Calculated properties

* Y4Rh3Ag in P4/mmm: r²SCAN cell volume per atom 20.9 Å^3/atom
* YNi2Al in Pmmn: r²SCAN cell volume per atom 16.7 Å^3/atom
* K3Ba2F8 in Cmmm: r²SCAN cell volume per atom 18.9 Å^3/atom
* Ba2BiCl in R-3m: r2SCAN+rVV10 cell volume per atom 39.5 Å^3/atom
* Pm(SeO3)Cl in Pnma: r²SCAN cell volume per atom 19.9 Å^3/atom
* LiScPd2 in P4/mmm: r²SCAN cell volume per atom 15.6 Å^3/atom
* TaFeAl in Imma: r²SCAN cell volume per atom 14.3 Å^3/atom
* PbGa2Cl2F6 in P-3m1: r2SCAN+rVV10 cell volume per atom 20.2 Å^3/atom